Compound & Symmetry & Case & Method & Remark & Formation enthalpy [eV] \\
\hline
Ga4NP2As & P3m1 & neutral As vacancy, 32-atom cell, from the pure elements & vdW-DF-C09 & doubtful: it includes the strain energy of another functional's geometry & 2.2 \\